Calculated properties

r2SCAN meta-GGA run on FeNiPd6 (space group P4/mmm) finished: ρ × λ (worst axis) = 10.5 ×10⁻¹⁶ Ω m², degree of transport spin polarisation = 55 %
r2SCAN meta-GGA run on CeSi5 (space group Immm, no. 71) finished: ρ × λ (worst axis) = 17.8 ×10⁻¹⁶ Ω m², degree of transport spin polarisation = -18 %
r2SCAN meta-GGA run on Zr2Cu5Zn12 (space group R-3m, no. 166) finished: ρ × λ (worst axis) = 21.9 ×10⁻¹⁶ Ω m²
r2SCAN meta-GGA run on NiTi3Te6 (space group R-3) finished: ρ × λ (worst axis) = 52.4 ×10⁻¹⁶ Ω m², degree of transport spin polarisation = -15 %
r2SCAN meta-GGA run on Sc6RuIn5 (space group Cmmm, no. 65) finished: ρ × λ (worst axis) = 43.4 ×10⁻¹⁶ Ω m²
r2SCAN meta-GGA run on SrCoRhGe2 (space group I-4m2, no. 119) finished: ρ × λ (worst axis) = 29.3 ×10⁻¹⁶ Ω m²
r2SCAN meta-GGA run on Rh2ZnIn (space group P4/mmm, no. 123) finished: ρ × λ (worst axis) = 15.8 ×10⁻¹⁶ Ω m²
r2SCAN meta-GGA run on Mg5Rh2ZnIn2 (space group P4/mbm, no. 127) finished: ρ × λ (worst axis) = 23.0 ×10⁻¹⁶ Ω m²